## freestanding HfO2 membrane with (101) faces and 3 cation layers, derived from the polar oIII polymorph (Pca2_1), polar axis c, bare, faces named by its polarization as cut
r²SCAN+rVV10 results
remark: not checked against measurements
parent bulk phase energy with the monoclinic (P21/c) bulk set to zero: 44.8 meV per cation

## freestanding ZrO2 membrane with (101) faces and 8 cation layers, derived from the polar oIII polymorph (Pca2_1), polar axis c, 1×2 cell, with 1 × (F⁻ added on the positive face and O replaced by F on the negative face) per 74 Å² cell
r²SCAN on r²SCAN+rVV10 geometries results
remark: not checked against measurements
parent bulk phase energy with the monoclinic (P21/c) bulk set to zero: 50.0 meV per cation
E_vac(P+ face) − E_vac(P− face): -0.12 eV